First-principles data

Sc2MgCu [P4/mmm] by r2SCAN -> mean Bader effective charge Q<sub>B</sub> of Sc 1.24 e, mean Bader effective charge Q<sub>B</sub> of Mg -0.43 e, mean Bader effective charge Q<sub>B</sub> of Cu -2.05 e
tetragonal Al<sub>2</sub>Sn<sub>2</sub>Sr [I4/mmm] by r2SCAN -> mean Bader effective charge Q<sub>B</sub> of Sr 1.42 e, mean Bader effective charge Q<sub>B</sub> of Al 0.47 e, mean Bader effective charge Q<sub>B</sub> of Sn -1.18 e
monoclinic La<sub>2</sub>S<sub>6</sub>Ta [P2<sub>1</sub>/c] by r2SCAN -> mean Bader effective charge Q<sub>B</sub> of La 1.95 e, mean Bader effective charge Q<sub>B</sub> of Ta 2.20 e, mean Bader effective charge Q<sub>B</sub> of S -1.02 e
tetragonal AgPt<sub>9</sub>Sc<sub>2</sub> [P4/mmm] by r2SCAN -> mean Bader effective charge Q<sub>B</sub> of Sc 1.72 e, mean Bader effective charge Q<sub>B</sub> of Pt -0.42 e, mean Bader effective charge Q<sub>B</sub> of Ag 0.31 e
orthorhombic Fe<sub>3</sub>GaPt<sub>4</sub> [Pmmm] by r2SCAN -> mean Bader effective charge Q<sub>B</sub> of Fe 0.79 e, mean Bader effective charge Q<sub>B</sub> of Pt -0.79 e, mean Bader effective charge Q<sub>B</sub> of Ga 0.77 e
K3NaOsO6 [R-3c] by r2SCAN -> mean Bader effective charge Q<sub>B</sub> of K 0.86 e, mean Bader effective charge Q<sub>B</sub> of Na 0.88 e, mean Bader effective charge Q<sub>B</sub> of Os 2.94 e, mean Bader effective charge Q<sub>B</sub> of O -1.07 e
rhombohedral CaLa<sub>4</sub>Mg<sub>2</sub> [R-3m] by r2SCAN -> mean Bader effective charge Q<sub>B</sub> of Ca 1.22 e, mean Bader effective charge Q<sub>B</sub> of La 0.19 e, mean Bader effective charge Q<sub>B</sub> of Mg -0.99 e
monoclinic C<sub>5</sub>H<sub>7</sub>FO<sub>4</sub> [P2<sub>1</sub>/c] by r²SCAN+rVV10 -> mean Bader effective charge Q<sub>B</sub> of C 0.95 e, mean Bader effective charge Q<sub>B</sub> of H 0.09 e, mean Bader effective charge Q<sub>B</sub> of O -1.19 e, mean Bader effective charge Q<sub>B</sub> of F -0.67 e
orthorhombic Ni<sub>3</sub>Pt<sub>13</sub> [Amm2] by r2SCAN -> mean Bader effective charge Q<sub>B</sub> of Ni 0.55 e, mean Bader effective charge Q<sub>B</sub> of Pt -0.13 e
tetragonal Ge<sub>3</sub>W<sub>5</sub> [I4/mcm] by r2SCAN -> mean Bader effective charge Q<sub>B</sub> of W 0.34 e, mean Bader effective charge Q<sub>B</sub> of Ge -0.57 e
cubic perovskite potassium calcium trichloride by r²SCAN+rVV10 -> mean Bader effective charge Q<sub>B</sub> of K 0.92 e, mean Bader effective charge Q<sub>B</sub> of Ca 1.58 e, mean Bader effective charge Q<sub>B</sub> of Cl -0.83 e
orthorhombic La<sub>3</sub>NbO<sub>7</sub> [Cmcm] by r2SCAN -> mean Bader effective charge Q<sub>B</sub> of La 2.16 e, mean Bader effective charge Q<sub>B</sub> of Nb 2.86 e, mean Bader effective charge Q<sub>B</sub> of O -1.33 e
cubic GaMgPtZr [F-43m] by r2SCAN -> mean Bader effective charge Q<sub>B</sub> of Mg 1.60 e, mean Bader effective charge Q<sub>B</sub> of Zr 1.54 e, mean Bader effective charge Q<sub>B</sub> of Pt -2.27 e, mean Bader effective charge Q<sub>B</sub> of Ga -0.88 e
ScFeRh2Sb2 [Pmn21] by r2SCAN -> mean Bader effective charge Q<sub>B</sub> of Sc 1.59 e, mean Bader effective charge Q<sub>B</sub> of Fe 0.69 e, mean Bader effective charge Q<sub>B</sub> of Rh -1.07 e, mean Bader effective charge Q<sub>B</sub> of Sb -0.06 e
tetragonal GeNb<sub>5</sub>Sn<sub>2</sub> [I4/mcm] by r2SCAN -> mean Bader effective charge Q<sub>B</sub> of Nb 0.61 e, mean Bader effective charge Q<sub>B</sub> of Sn -0.98 e, mean Bader effective charge Q<sub>B</sub> of Ge -1.07 e
orthorhombic La<sub>5</sub>Si<sub>2</sub>Te<sub>2</sub> [Cmce] by r²SCAN+rVV10 -> mean Bader effective charge Q<sub>B</sub> of La 1.23 e, mean Bader effective charge Q<sub>B</sub> of Si -1.66 e, mean Bader effective charge Q<sub>B</sub> of Te -1.41 e
ScZrAl [P4/nmm] by r2SCAN -> mean Bader effective charge Q<sub>B</sub> of Zr 0.47 e, mean Bader effective charge Q<sub>B</sub> of Al -1.25 e
triclinic Mn<sub>3</sub>S<sub>4</sub> [P-1] by r2SCAN -> mean Bader effective charge Q<sub>B</sub> of Mn 1.29 e, mean Bader effective charge Q<sub>B</sub> of S -0.97 e
tetragonal CuLa<sub>5</sub>Mg<sub>4</sub> [P4/mmm] by r2SCAN -> mean Bader effective charge Q<sub>B</sub> of La 0.74 e, mean Bader effective charge Q<sub>B</sub> of Mg -0.57 e, mean Bader effective charge Q<sub>B</sub> of Cu -1.43 e
triclinic Au<sub>8</sub>InSb<sub>4</sub> [P-1] by r2SCAN -> mean Bader effective charge Q<sub>B</sub> of Au -0.33 e, mean Bader effective charge Q<sub>B</sub> of In 0.80 e, mean Bader effective charge Q<sub>B</sub> of Sb 0.46 e
monoclinic Cm(NO<sub>3</sub>)(SO<sub>4</sub>)·3H<sub>2</sub>O [P2<sub>1</sub>/m] by r²SCAN+rVV10 -> mean Bader effective charge Q<sub>B</sub> of N 0.90 e, mean Bader effective charge Q<sub>B</sub> of H 0.64 e, ⟨q<sub>Bader</sub>⟩(Cm) 2.30 e, mean Bader effective charge Q<sub>B</sub> of S 4.08 e, mean Bader effective charge Q<sub>B</sub> of O -1.11 e
tetragonal Nb<sub>2</sub>Ru<sub>9</sub>V [P4/mmm] by r2SCAN -> mean Bader effective charge Q<sub>B</sub> of Nb 1.36 e, mean Bader effective charge Q<sub>B</sub> of V 1.19 e, mean Bader effective charge Q<sub>B</sub> of Ru -0.43 e
KAcPo2 [R-3m] by r²SCAN+rVV10 -> mean Bader effective charge Q<sub>B</sub> of K 0.79 e, mean Bader effective charge Q<sub>B</sub> of Ac 1.86 e, mean Bader effective charge Q<sub>B</sub> of Po -1.32 e
tetragonal Cu<sub>4</sub>MnPd<sub>5</sub> [P4/mmm] by r2SCAN -> mean Bader effective charge Q<sub>B</sub> of Mn 0.88 e, mean Bader effective charge Q<sub>B</sub> of Pd -0.37 e, mean Bader effective charge Q<sub>B</sub> of Cu 0.24 e